a mean-field microkinetic model on rev-vdW-DF2 (worse than guessing on published processes) run on RuCl4/AlH3(N(CH3)3) thermal ALD process for RuAl on Al-terminated RuAl(100), doses: 10 Pa for 2 s then 100 Pa for 10 s, with 5 s purges (remark: this model missed its lab check; growth from the precursor alone may be false; some by-products' volatility is assumed; by-products leave only because the model's crowding weakens their binding; growth, off the film's composition; the co-reactant alone keeps depositing its own metal) finished: net GPC (Al, 200 °C) = 1.5 atoms/nm², net GPC (Ru, 200 °C) = 4.4 atoms/nm²
LAK with a full core hole on r2SCAN geometries run on amorphous In2O3, O atom (neighbours In at 2.08 Å (which has 5 O), In at 2.20 Å (6 O), In at 2.29 Å (5 O), In at 2.33 Å (6 O)), defect-free, quenched sample 1, rearranged to a lower form, 1 eV broadening, energy scale calibrated to ZnO's measured peak (remark: such values missed their lab check; a learned potential made the glass) finished: rising-edge energy at 0.25 Mb in the O K-edge absorption spectrum = 531.67 eV, absorption-weighted mean photon energy ⟨E⟩ at the O K edge from 528 to 548 eV = 538.02 eV, energy of the 1st of 3 peaks in the oxygen K-edge X-ray absorption spectrum = 533.6 eV, energy of the 2nd of 3 maxima in the oxygen K-edge X-ray absorption spectrum = 537.7 eV, O K-edge XAS peak energy E_peak (3rd of 3) = 545.2 eV
r2SCAN+rVV10//rev-vdW-DF2 run on SiHI_ad → SiI_ad + H_ad on δ-Ni2Si (100) (Ni-terminated, axes b < a < c) (remark: the same calculation in rev-vdW-DF2 missed its lab check) finished: forward barrier E_a,fwd, referenced to the adsorbed reactant = 0.33 eV
rev-vdW-DF2 run on surface reaction NH_ads + O_ads → OH_ads + N_ads on Ru(10-11) finished: N-H bond length in the transition state (breaking bond) = 1.25 Å, d_TS(H-O), forming bond = 1.31 Å, magnitude of the imaginary vibrational wavenumber at the saddle point, slab kept rigid = 1445 cm⁻¹, net Bader charge of the adsorbate at the transition state = -1.37 e, ΔZPE‡ (forward) = -0.13 eV
HSE06 on r2SCAN geometries run on amorphous InGaZnO_x (In/Ga/Zn molar ratio 3/1/1), Zn atom (neighbours O at 1.98, 1.98 and 2.00 Å; H at 1.82 Å; nearest metal In at 3.11 Å; 1.82 Å from the defect) at an O vacancy holding two H (charge +1; as two H on metals; the missing O was bonded to 1 In and 3 Zn; nearest metals Zn at 2.0 Å, Zn at 2.1 Å, In at 2.2 Å, Zn at 2.8 Å and Zn at 3.3 Å) (remark: a learned potential made the glass; the structure isn't a minimum in HSE06; the isotropic part lacks core polarization; this form is never the stable one in HSE06) finished: isotropic HFCC of ⁶⁷Zn = -19.2 MHz, principal ⁶⁷Zn hyperfine coupling constant of smallest magnitude = -4.9 MHz, ⁶⁷Zn hyperfine coupling A_yy (intermediate-magnitude principal value) = -24.0 MHz, largest-magnitude principal component of the zinc-67 hyperfine interaction = -28.7 MHz
LAK on r2SCAN geometries run on amorphous InGaZnO_x (In/Ga/Zn molar ratio 2/1/1), O atom (bonded to 1 In, 1 Ga and 1 Zn; 1.76 Å from the defect) at interstitial H (charge -1; as a hydroxyl; nearest metals In at 2.5 Å, In at 2.7 Å, Zn at 2.8 Å, Zn at 2.8 Å and In at 2.9 Å) (remark: such values missed their lab check; a learned potential made the glass; the structure isn't a minimum in HSE06; metals trap two of the electrons, and in HSE06 such forms are almost never as stable as charge +1; includes a lasting rearrangement of the glass; the sign means little, as η is near 1) finished: ¹⁷O quadrupole coupling C_Q (eQV_zz/h) = 4.11 MHz
r2SCAN-D4//ωB97X-D3(BJ) run on gas-phase ligand-exchange reaction MoCl5 + SiH(CH3)3 → MoHCl4 + SiCl(CH3)3 (remark: not checked against measurements) finished: molar reaction enthalpy Δ_rH at T = 298 K = -45.9 kJ/mol
PBEsol ΔSCF on r2SCAN geometries run on beta-Si3N4, Si(N), charge +1, on the N site with 3 Si at 1.73 Å, atom: Si with 1 N at 1.94 Å and 3 Si at 2.18 Å, part of the defect (remark: such values missed their lab check; the frozen core may make Si's shifts 10 to 20% too large) finished: ΔBE(Si 2p) vs. defect-free bulk = -2.19 eV
LAK on r2SCAN geometries run on amorphous In-Ga oxide (In:Ga = 1:5), In atom (neighbours O at 2.10, 2.11, 2.17, 2.22, 2.24 and 2.39 Å; nearest metal Ga at 2.88 Å; 4.55 Å from the defect) at an O vacancy (charge +1; the missing O was bonded to 1 In and 2 Ga; nearest metals Ga at 2.1 Å, In at 2.1 Å, Ga at 2.6 Å, Ga at 2.9 Å and Ga at 3.4 Å) (remark: a learned potential made the glass; it may ionize in a larger cell; this form is never the stable one in HSE06) finished: s-like net spin within the atom's PAW radius = 0.006 electrons, l = 1 projected spin population in the atom's PAW augmentation sphere = 0.000 electrons, atomic d spin population ρ_d within the PAW radius = 0.000 electrons
PBE0-D3(BJ) run on the gas-phase reaction TiCl3(OiPr) → TiHCl3 + Me2CO (remark: a structure keeps a stray imaginary mode) finished: imaginary frequency of the transition state (absolute value) = 98 cm⁻¹, breaking C-H bond length in the transition state = 2.307 Å, breaking Ti-O bond length in the transition state = 2.093 Å, d_TS(Ti-H), forming bond = 1.688 Å
DD-r2SCAN run on monoclinic HfO2 (space group P21/c), interstitial Mo, net spin 2 μB at charge +2 and 1 μB at charge +1, in a metastable form at charge +1 finished: mass-weighted atomic displacement between the relaxed +2 and +1 charge states = 2.28 amu^½ Å, maximum atomic displacement between charge states +2 and +1 = 0.10 Å
CCSD(T)//ωB97X-D3(BJ) run on CH2 + I⁻ channel of DEA to gaseous CH2I (remark: not checked against measurements) finished: thermochemical onset at 0 K = -0.20 eV
scalar-relativistic CCSD(T) run on isolated neutral Se–Pd diatomic system, lowest state found, impact parameter b = 0, vs. E_cm (remark: not checked against measurements) finished: classical turning point at 1000 eV = 0.640 Å, classical turning point at 3000 eV = 0.4609 Å
r2SCAN-D4//PBE0-D3(BJ) run on gas-phase reaction SiMe3(NHtBu) → SiMe3 + NHtBu (remark: not checked against measurements) finished: bond dissociation enthalpy, ΔH_298 = 391.5 kJ/mol
B2GP-PLYP-D3(BJ)//ωB97X-D3(BJ) run on gas-phase dissociative ionization e⁻ + GeMe4 → GeMe3 + CH3⁺ + 2 e⁻ (remark: not checked against measurements) finished: thermochemical onset at 0 K = 13.17 eV
harmonic transition-state theory on optB88-vdW//rev-vdW-DF2 run on detachment of CH2CHCH2 from surface-bound Co(CH2CHCH2), with both CH2CHCH2 and Co staying adsorbed, on Co(0001) (remark: the same calculation in rev-vdW-DF2 missed its lab check on barriers; no saddle, as the path falls straight to the products) finished: log10 k_fwd (s⁻¹) at 200 °C = 9.0, log10 k_fwd (s⁻¹) at 300 °C = 9.5, log10 k_fwd (s⁻¹) at 400 °C = 9.9, log10 of the site-normalized backward rate constant in s⁻¹ at unit coverages, 300 °C = 8.6